{"compound": "CuNiSi2Sr", "space_group": "I-4m2", "method": "DFT (r2SCAN)", "absorption of a small sphere in water (400 to 700 nm) [μm²/μm³]": 21, "absorption of a small sphere in water (700 to 1350 nm) [μm²/μm³]": 9.4}